Formula; Space group; System; Method; Remark; Effective mass of electrons [m0]; measured
Ga5P2As3; Imm2; -; LDA; -; 0.05; -
Hf3S5Se; R3; -; r2SCAN+D3(BJ); -; 0.59; -
SnSSe; P2_1/m; atomically thin sheet, 1L; PBE+D3(BJ); doubtful; 0.34; -
InGa4AlN6; P3; -; mBJ; -; 0.25; -
Y4Bi2NbSbO14; C2/m; -; PBE; -; 0.71; -
Sb4Se3TeS2; Cm; -; PBE+D3(BJ); -; 0.25; -
MgPb3I8; P2/m; atomically thin sheet, 1L; PBE+D3(BJ); -; 0.29; -
La2Y2Sc3AlO12; P-4; -; PBEsol; -; 0.89; -
Y2ScGaN4; C2/m; -; PBEsol; -; 0.27; -
Ga2AlIn3P4As2; Cm; -; PBEsol; -; 0.07; -
SrCaHfGeO6; F-43m; -; r2SCAN; -; 0.89; -
Mo2S3Te; Cm; atomically thin sheet, 2-layer; PBE+D3(BJ); -; 0.93; -
Mg2InGa3O8; R-3m; -; PBEsol; -; 0.27; -
SiO2; P6_222; -; r2SCAN+D3(BJ); -; 0.53; SiO2 (amorphous): electron mass = 0.5 m_e (film, tunnelling effective mass, thermally grown thin oxide, Fowler-Nordheim tunnelling)
In6TeSe2S3; Cm; -; PBE+D3(BJ); -; 0.09; -
Mg2CdZnS4; P3m1; -; PBE; -; 0.20; -
Sc5InN6; C2/m; -; r2SCAN; -; 0.33; -
GeSn4SiN8; Pm; -; PBEsol; -; 0.17; -
InTe; P-6m2; -; PBE+D3(BJ); doubtful: the gap is so narrow that the bands may be inverted; 0.05; InTe (tetragonal, I4/mcm): electron mass = 0.09 m_e
AgP2BiSe6; P2_1; -; PBE; doubtful; 1.03; -
Sn2BiSb3Te8; Cm; atomically thin sheet, 2-layer; rev-vdW-DF2; -; 0.10; -
Pb3STe2; I4/mmm; -; PBE; doubtful: the gap is so narrow that the bands may be inverted; 0.15; -
HfZrSiGeO8; I-4m2; -; RPBE; -; 0.77; -
Sn3PbF8; Pm-3m; -; WC; -; 0.67; -
InGaScAlO6; Cm; -; PBE; -; 0.33; -
Cd4ZnS3Se2; Imm2; -; GLLB-SC; -; 0.14; -
CsPbIBr2; P4/mmm; -; PBE; -; 0.19; -
Mg2CdZn3Se6; P31m; -; LDA; -; 0.11; -
BiSbTe3; Cm; atomically thin sheet, 1L; r2SCAN+D4; -; 0.11; -
CsRb3Li2In2Cl12; R3m; -; PBEsol; -; 0.68; -
InGaAlAs3; Imm2; -; PBEsol; doubtful: the gap is so narrow that the bands may be inverted; 0.02; -
Cs2PbCl6; I4/mmm; -; PBE+D3(BJ); -; 0.47; -